Computed values

According to harmonic transition-state theory on optB88-vdW//rev-vdW-DF2, Al(CH$_{2}$CHCH$_{2}$)(C$_{2}$H$_{5}$)* → Al(CH$_{2}$CHCH$_{2}$)* + C$_{2}$H$_{5}$* on Al/Rh-terminated RhAl(110) (remark: the same calculation in rev-vdW-DF2 missed its lab check on barriers; the path may not begin at the reactant's pose) has a 300 °C reverse rate constant per site at unit coverages, log10(k/s⁻¹) of 9.2.

According to PBEsol on r²SCAN geometries, an added Cu atom in a-SiCN:H (H content 21 at.%) (charge 0, mean over cells) (remark: not checked against measurements; the glass is a bond-switching model; charge or spin leaves the guest in some cells; the guest binds to a flaw of the glass in some cells; may be too low, as a lower state was found) has a barrier to diffuse 10 Å from its lowest-energy site of 1.79 eV.